Computed values

Crystal, System, Functional, Deformation energy of the sheet [eV]
one Re atom on free-standing monolayer 1H-TaS2 with O in place of one S of the upper face, at the transition state for passing through, rev-vdW-DF2, 5.17
one Zr atom on free-standing monolayer 1T-PtS2 with one S vacancy in the upper face, at the transition state for passing through, r2SCAN+rVV10, 1.55
one Ca atom on a free-standing octahedral (1T) PtSe2 monolayer missing one Se atom from the upper face and a nearest Se atom from the lower face, at the first-order saddle point of the penetration path, r2SCAN+rVV10, 2.51